Simulation summary

In the lab, BaTiO3 (Pm-3m) shows a band gap of 3.41 eV (thermal gap from high-temperature equilibrium conductivity (above 600 C), conductivity minimum vs PO2). With HSE06, we obtain for cubic BaTiO3 a theoretical min. direct gap of 3.142 eV.

With PBE+D3, we obtain for a 2D form of ZnSnO2 (remark: doubtful) an electron affinity of 2.16 eV.

With PBE+U, we obtain for CoZnIrO4 in P4122 a unit-cell parameter a of 6.112 angstrom and a lattice parameter c of 8.592 angstrom.

Calculations on SrAg2Ge2 in I4/mmm with r2SCAN+rVV10 (remark: doubtful: it includes the strain energy of another functional's geometry) yield an E_form of -0.37 eV atom⁻¹.